Computed values

## reaction Ru(tmm)(CO)3* + O* → Ru(CO)3* + CH2C(CH2)CH2O* on Ru(10-15), tmm: trimethylenemethane
rev-vdW-DF2 results
remark: the saddle is only one stage's, and another may be higher; a much lower path may exist; DFT didn't follow the whole path
Ru-C distance in the transition state (breaking bond): 2.25 Å
C-O distance in the transition state (forming bond): 2.10 Å
magnitude of the transition state's imaginary frequency (rigid slab): 251 cm-1
net Bader charge on the adsorbate in the transition state: -2.04 e
zero-point correction to the forward barrier: -0.04 eV